Calculated properties

wurtzite GaN (P63mc), Mn on Ga's site next to Zn on Ga's site, charge -1, spin 2, about Cs symmetry, nucleus: Ga with 4 N at 1.92 to 1.96 Å, 3.16 Å from the atom with the most spin, mean of 2 alike by r2SCAN on HSE06 geometries → ⁶⁹Ga quadrupole coupling constant -10.4 MHz, spin-up minus spin-down electron count in the atom's Voronoi cell 0.008 electrons
beta-Ga₂O₃ (C2/m, No. 12), complex formed by Cl at the O position and C at the O position (ClO–CO), charge 0, spin 1/2, on the O site with 3 Ga at a mean 1.91 Å and the O site with 4 Ga at a mean 2.01 Å, about Cs symmetry, nucleus: Ga with 3 O at 1.84 to 1.88 Å and 1 C at 1.91 Å, 1.91 Å from the atom with the most spin by DD-PBE0 on HSE06 geometries (remark: this charge is never the stable one) → ⁶⁹Ga quadrupole coupling constant -48.7 MHz, spin-up minus spin-down electron count in the atom's Voronoi cell 0.007 electrons